Crystal & System & Functional & Remark & Isotropic ²⁹Si hyperfine coupling a [MHz] & Axial ²⁹Si hyperfine coupling b (A∥ = a + 2b) [MHz] \\
\hline
4H-silicon carbide & interstitial titanium atom, 4H polytype, charge +3, spin 1/2, about Cs symmetry, nucleus: Si with 4 C at 1.77 to 2.13 Å and 1 Ti at 2.23 Å, 2.23 Å from the atom with the most spin & DD-PBE0 on HSE06 geometries & the isotropic part lacks core polarization & -2.49 & -4.53 \\
diamond cubic silicon & interstitial hydrogen atom complexed with an interstitial carbon atom, charge 0, spin 1/2, about C1 symmetry, nucleus: Si with 1 C at 1.91 Å and 3 Si at 2.32 to 2.44 Å, 2.77 Å from the atom with the most spin & DFT-HSE06 & the isotropic part lacks core polarization & -41.2 & -0.98 \\
β-silicon nitride & interstitial oxygen atom complexed with a silicon-on-nitrogen antisite, charge 0, spin 1/2, on the N site with 3 Si at a mean 1.74 Å, about C1 symmetry, nucleus: Si with 4 N at 1.72 to 1.82 Å, 3.0 Å from the atom with the most spin & r2SCAN on HSE06 geometries & this charge is never the stable one; the isotropic part lacks core polarization & -20.7 & -0.70 \\
α-quartz silica & magnesium incorporated on the silicon sublattice complexed with boron incorporated on the silicon sublattice, charge 0, spin 1/2, about C1 symmetry, nucleus: Si with 4 O at 1.60 to 1.61 Å, 3.59 Å from the atom with the most spin & PBEsol on HSE06 geometries & the isotropic part lacks core polarization & 0.45 & -0.28 \\
sinoite (disilicon dinitride oxide) & phosphorus incorporated on the silicon sublattice, charge -2, spin 1/2, about C1 symmetry, nucleus: Si with 3 N at 1.63 to 1.78 Å and 1 O at 1.66 Å, 3.94 Å from the atom with the most spin & r2SCAN on HSE06 geometries & this charge is never the stable one; the isotropic part lacks core polarization & -6.50 & -1.55 \\
zinc-blende SiGe & copper incorporated on the silicon sublattice, an ordered alloy, charge -2, spin 1/2, about Cs symmetry, nucleus: Si with 4 Ge at 2.39 to 2.41 Å, 5.96 Å from the atom with the most spin & PBEsol on HSE06 geometries & the isotropic part lacks core polarization & -7.61 & -1.77 \\